Computed values

formula	case	theory	remark	reactant complex energy with respect to the isolated molecule and the empty glass [eV]
amorphous hydrogenated silicon-rich nitride (SiN:H) with 13 atomic percent hydrogen (simulation cell Si52N56H16)	reaction Si-H + HBr → Si-Br + H2 of one molecule with one Si-H bond, single representative site, d(Si–H) = 1.49 Å, attacked Si coordination: 2 H + 2 N, leaving H coordination: 1 Si	rev-vdW-DF2 on r2SCAN+rVV10 geometries	not checked against measurements; the glass is a bond-switching model	1.05